Computed values

Co at the coincidence interface of Cu(111) with C-terminated 3C-SiC(-1-1-1), one solute atom per 0.72 nm², matched at 13:9 surface cells, rotated by 13.9°, SiC strained by -1.4% and -1.4% by DFT-r2SCAN (remark: not checked against measurements; an idealized interface, with no sites tried inside the SiC; may not be fully relaxed) -> solute segregation energy to the free Cu fracture surface relative to a substitutional site in bulk Cu (negative if bound) 0.01 eV
Cl at the Σ19(331)[1-10] STGB in fcc Cu, areal solute density 1/1.11 nm⁻² by DFT-r2SCAN (remark: not checked against measurements) -> solute segregation energy at the fracture surface, lowest-energy site of both surfaces, relative to a substitutional site in bulk Cu (negative means attraction to the surface) -4.10 eV
Ti at the coincidence interface between Cu(111) and bcc Ta(110), one impurity atom per 0.78 nm², near-coincidence match of 14:10 surface cells, in-plane rotation 10.2°, misfit accommodated by straining the tantalum 3.1% and -2.7% by DFT-r2SCAN (remark: not checked against measurements; an idealized interface, with no sites tried inside the Ta; the conductor would break within itself first) -> solute segregation energy to the free Cu fracture surface relative to a substitutional site in bulk Cu (negative if bound) -0.11 eV
interfacial Au in the Cu(111)/Si3N4(0001) coincidence interface (beta polymorph of Si3N4), one impurity atom per 0.50 nm², near-coincidence match of 9:1 surface cells, in-plane rotation 0°, misfit accommodated by straining Si3N4 -0.3% and -0.3% by DFT-r2SCAN (remark: not checked against measurements; an idealized interface, with no sites tried inside the Si3N4; may not be fully relaxed; the conductor would break within itself first; the fracture surfaces are metastable) -> solute segregation energy to the free Cu fracture surface relative to a substitutional site in bulk Cu (negative if bound) -0.79 eV
S at the Cu/TiN coincidence phase boundary with (111) planes facing each other and Ti-terminated TiN, one impurity atom per 0.66 nm², near-coincidence match of 4:3 surface cells, in-plane rotation 30°, misfit accommodated by straining TiN -2.4% and -2.4% by DFT-r2SCAN (remark: not checked against measurements; an idealized interface, with no sites tried inside the TiN; the conductor would break within itself first) -> solute segregation energy to the free TiN fracture surface relative to a substitutional site in bulk Cu (negative if bound) -4.32 eV
interfacial F in the Cu(111)/Ta-TaN(0001) coincidence interface (Ta-terminated TaN, WC structure type), one impurity atom per 0.66 nm², near-coincidence match of 4:3 surface cells, in-plane rotation 30°, misfit accommodated by straining TaN -0.6% and -0.6% by DFT-r2SCAN (remark: not checked against measurements; an idealized interface, with no sites tried inside the TaN; the two sides sheared, so it depends on the coverage; the host has moments that may be an artifact; the conductor would break within itself first) -> solute segregation energy to the free Cu fracture surface relative to a substitutional site in bulk Cu (negative if bound) -2.44 eV
F at the Cu(111)/α-quartz SiO2(0001) coincidence interface with O-terminated SiO2, one impurity atom per 0.66 nm², near-coincidence match of 4:1 surface cells, in-plane rotation 0°, misfit accommodated by straining SiO2 2.8% and 2.8% by DFT-r2SCAN (remark: not checked against measurements; an idealized interface, with no sites tried inside the SiO2; the fracture surfaces are metastable; the conductor would break within itself first; the bare oxygen-rich face may have a lower form) -> solute segregation energy to the free Cu fracture surface relative to a substitutional site in bulk Cu (negative if bound) -3.03 eV
Mn at the coincidence interface of Cu(111) with N-terminated wurtzite AlN(000-1), one solute atom per 0.72 nm², matched at 13:9 surface cells, rotated by 13.9°, AlN strained by -2.2% and -2.2% by DFT-r2SCAN (remark: not checked against measurements; an idealized interface, with no sites tried inside the AlN; the fracture surfaces are metastable; the conductor would break within itself first) -> solute segregation energy to the free Cu fracture surface relative to a substitutional site in bulk Cu (negative if bound) -0.50 eV
magnesium at the coincidence-lattice interface of copper (111) with the aluminum-terminated (0001) face of α-phase Al2O3, one impurity atom per 0.72 nm², near-coincidence match of 13:4 surface cells, in-plane rotation 13.9°, misfit accommodated by straining Al2O3 -4.2% and -4.2% by DFT-r2SCAN (remark: not checked against measurements; an idealized interface, with no sites tried inside the Al2O3; the cell's two interfaces act on each other across the thin layer; the fracture surfaces are metastable) -> solute segregation energy to the free Cu fracture surface relative to a substitutional site in bulk Cu (negative if bound) -0.88 eV